First-principles data

1. AlH(CH3)2Cl* → Al(CH3)2Cl* + H* on Al/Ni-terminated NiAl(110): r2SCAN+rVV10//rev-vdW-DF2 (remark: the same calculation in rev-vdW-DF2 missed its lab check; the saddle is mainly another motion than the bond's breaking) reaction barrier measured from the adsorbed reactant 0.04 eV
2. the gas-phase abstraction NbBr5 + CH3 → NbBr4 + CH3Br: ωB97M-V//ωB97X-D3(BJ) Eckart tunneling correction factor for the highest transition state at 100 °C 1.1, Eckart tunneling correction factor for the highest transition state at 200 °C 1, Eckart tunneling correction factor for the highest transition state at 300 °C 1, Eckart tunneling correction factor for the highest transition state at 400 °C 1
3. La,Y-codoped polar orthorhombic (Pca2_1) ZrO2 with La on 3.12% and Y on 3.12% of the cation sites and compensating vacancies on 1.56% of the O sites, fully relaxed, single Zr30LaYO63 SQS: PBEsol (remark: not checked against measurements) K_VRH 196 GPa, shear modulus G (VRH) 95 GPa
4. near-interfacial V_O in an amorphous ZrO2/Al2O3 bilayer, both layers amorphous, layer: amorphous Al2O3, distance from interface 2: 0.5 Å, bonded atoms: 2 Al + 1 Zr: HSE06 (remark: one site in one model; this method missed its lab check) isotropic 91Zr hyperfine splitting constant of the atom bearing the most spin density, in the +1 charge state -215.0 MHz